Simulation summary

Calculations on B at the As position in AlAs (charge state -2) with HSE06 yield a B–Al interatomic distance (4 closest Al neighbours) of 2.08 angstrom and a B–Al bond-stretching force constant (4 nearest Al neighbours) of 8.0 eV/Å².